Calculated properties

At the PBEsol level, ZrTaAlC [P6_3mc] (remark: without LO-TO splitting) shows a top optical phonon of 638 cm-1.
According to MACE-MPA-0+D3(BJ) (machine-learned potential), HfSe2IBr [C2] has a bulk modulus of 25 GPa.
At the LDA level, CoAl2 [Fm-3m] shows a density of states within about 0.2 eV of the Fermi level of 0.605 states/eV per atom, a mean Fermi velocity of 5.828 10⁵ m/s, a shear modulus (Hill average) of 55.63 GPa, a Young's modulus (Hill average) of 146.4 GPa, an elastic constant C11 of 216.2 GPa and an elastic constant C12 of 90.56 GPa.
According to MACE-MPA-0 (machine-learned potential), Ga2AlN2Sb [P3m1] has a volume of 16.5 Å³/atom.